Computed values

compound; case; theory; remark; result
the reaction BH2* → BH* + H* on Rh(100); -; harmonic transition-state theory on optB88-vdW//rev-vdW-DF2; the same calculation in rev-vdW-DF2 missed its lab check on barriers; "log10 of the forward rate constant in s⁻¹ (200 °C) 12.3; log10 of the forward rate constant in s⁻¹ (300 °C) 12.6; log10 of the forward rate constant in s⁻¹ (400 °C) 12.7; log10 of the backward rate constant in s⁻¹ (300 °C, per site at unit coverages) 10.2"
reaction Si3H8* → SiH3SiH2SiH2* + H* on Ni-terminated δ-Ni2Si(100) (axes b < a < c) precovered with 5.7 CO per nm²; 1.05 nm² cell; harmonic transition-state theory on optB88-vdW//rev-vdW-DF2; "the same calculation in rev-vdW-DF2 missed its lab check on clean surfaces' barriers; the layer rearranges into a higher form than its reference, and a lower one may exist; it may split as it lands"; "log10 of the forward rate constant in s⁻¹ (200 °C) 12.5; log10 of the forward rate constant in s⁻¹ (300 °C) 12.6; log10 of the forward rate constant in s⁻¹ (400 °C) 12.7"
the reaction SiH3Cl* → SiH2Cl* + H* on Si-terminated CoSi2(111) precovered with 1.3 iPr-amd per nm²; 1.49 nm² cell, iPr-amd: N,N'-diisopropylacetamidinate; harmonic transition-state theory on RPBE//rev-vdW-DF2; "DFT didn't follow the whole path; the reactant is unbound in this method, so this means little"; "log10 of the forward rate constant in s⁻¹ (200 °C) 1.8; log10 of the forward rate constant in s⁻¹ (300 °C) 3.5; log10 of the forward rate constant in s⁻¹ (400 °C) 4.8"
dissociation of adsorbed Ti(CH3)Cl3 into adsorbed TiCl3 and CH3 on the Si-terminated (111) surface of C54 TiSi2 carrying 10.3 Cl atoms per nm²; 1.36 nm² cell; harmonic transition-state theory on optB88-vdW//rev-vdW-DF2; "the same calculation in rev-vdW-DF2 missed its lab check on clean surfaces' barriers; the surface itself rearranges; the layer rearranges into a lower form than its reference; it may split as it lands; the layer has a lower arrangement that the search missed; counts from the reactant's rearranged layer; may include a further rebuilding of the surface; may be too fast, as any rise to the separated fragments isn't counted"; "log10 of the forward rate constant in s⁻¹ (200 °C) -0.2; log10 of the forward rate constant in s⁻¹ (300 °C) 1.9; log10 of the forward rate constant in s⁻¹ (400 °C) 3.4"
Al(C2H5)3(ads) → Al(C2H5)2(ads) + C2H5(ads) on the Al-terminated (110) surface of Al3Ta at a CH3 precoverage of 7.2 nm⁻²; 1.4 nm² cell; harmonic transition-state theory on r²SCAN+rVV10//rev-vdW-DF2; "the same calculation in rev-vdW-DF2 missed its lab check on clean surfaces' barriers; it may split as it lands; the layer has a lower arrangement that the search missed; only an estimate, as no saddle converged; may be too fast, as any rise to the separated fragments isn't counted"; "log10 of the forward rate constant in s⁻¹ (200 °C) -7.5; log10 of the forward rate constant in s⁻¹ (300 °C) -4.4; log10 of the forward rate constant in s⁻¹ (400 °C) -2.2"
*TiF3 → *TiF2 + *F on the Si/Ti-terminated Ti5Si3(0001) facet; -; harmonic transition-state theory on r²SCAN+rVV10//rev-vdW-DF2; "the same calculation in rev-vdW-DF2 missed its lab check on barriers; run without spin, with rev-vdW-DF2's change with spin added; the program warned about an electronic state"; "log10 of the forward rate constant in s⁻¹ (200 °C) 5.8; log10 of the forward rate constant in s⁻¹ (300 °C) 7.0; log10 of the forward rate constant in s⁻¹ (400 °C) 7.9; log10 of the backward rate constant in s⁻¹ (300 °C, per site at unit coverages) 3.4"
the reaction Si3H8* + Br* → SiH3SiH2SiH2* + HBr* on Sc/Si-terminated ScSi(010) (axes c < a < b); -; harmonic transition-state theory on r²SCAN+rVV10//rev-vdW-DF2; "the same calculation in rev-vdW-DF2 missed its lab check on barriers; no saddle, and the path may rise further"; "log10 of the forward rate constant in s⁻¹ (200 °C, per site at unit coverages) -18.9; log10 of the forward rate constant in s⁻¹ (300 °C, per site at unit coverages) -12.9; log10 of the forward rate constant in s⁻¹ (400 °C, per site at unit coverages) -8.7"
RuH2* + H* → RuH* + H2* on RuAl(110) (Al/Ru termination); -; harmonic transition-state theory on optB88-vdW//rev-vdW-DF2; "the same calculation in rev-vdW-DF2 missed its lab check on barriers; probably too high; only an estimate, as no saddle converged"; "log10 of the forward rate constant in s⁻¹ (200 °C, per site at unit coverages) 0.6; log10 of the forward rate constant in s⁻¹ (300 °C, per site at unit coverages) 3.4; log10 of the forward rate constant in s⁻¹ (400 °C, per site at unit coverages) 5.4; log10 of the backward rate constant in s⁻¹ (300 °C, per site at unit coverages) 5.6"
reaction Cu(iPr-amd)* + H* → Cu* + HiPr-amd* on Al-terminated θ-CuAl2(001) precovered with 16.4 H per nm²; 1.83 nm² cell, HiPr-amd: N,N'-diisopropylacetamidine, iPr-amd: N,N'-diisopropylacetamidinate; harmonic transition-state theory on rev-vdW-DF2; "this method missed its lab check on clean surfaces' barriers; the surface itself rearranges; the layer rearranges into a higher form than its reference, and a lower one may exist; the barrier may be too high, as the path starts above the reactants' lowest state; may include a further rebuilding of the surface; the barrier may be too low, as DFT didn't follow the whole path; may be too fast, as any rise to the separated fragments isn't counted"; "log10 of the forward rate constant in s⁻¹ (200 °C, per site at unit coverages) -10.3; log10 of the forward rate constant in s⁻¹ (300 °C, per site at unit coverages) -6.2; log10 of the forward rate constant in s⁻¹ (400 °C, per site at unit coverages) -3.2"
the reaction Al(CH3CH(CH2)CH3)(dmap)* → Al(dmap)* + CH3CH(CH2)CH3* on Al-terminated Ni2Al3(10-11); dmap: 1-dimethylamino-2-propoxide; harmonic transition-state theory on RPBE//rev-vdW-DF2; -; "log10 of the forward rate constant in s⁻¹ (200 °C) -0.3; log10 of the forward rate constant in s⁻¹ (300 °C) 2.0; log10 of the forward rate constant in s⁻¹ (400 °C) 3.6; log10 of the backward rate constant in s⁻¹ (300 °C, per site at unit coverages) 0.1"
dissociation of adsorbed CHNH into adsorbed CH and NH on the Al/Ni-terminated NiAl(110) surface bearing 5.3 Al(CH3) per nm²; 0.94 nm² cell; harmonic transition-state theory on RPBE//rev-vdW-DF2; -; "log10 of the forward rate constant in s⁻¹ (200 °C) -0.7; log10 of the forward rate constant in s⁻¹ (300 °C) 1.8; log10 of the forward rate constant in s⁻¹ (400 °C) 3.5"
the reaction chd* → cyclo[CH2CHCHCHCHCH]* + H* on Ru(0001) precovered with 2.9 CH2CHCH2 per nm²; 1.02 nm² cell, chd: 1,3-cyclohexadiene; harmonic transition-state theory on optB88-vdW//rev-vdW-DF2; "the same calculation in rev-vdW-DF2 missed its lab check on clean surfaces' barriers; may be too fast, as any rise to the separated fragments isn't counted"; "log10 of the forward rate constant in s⁻¹ (200 °C) 10.9; log10 of the forward rate constant in s⁻¹ (300 °C) 11.3; log10 of the forward rate constant in s⁻¹ (400 °C) 11.6"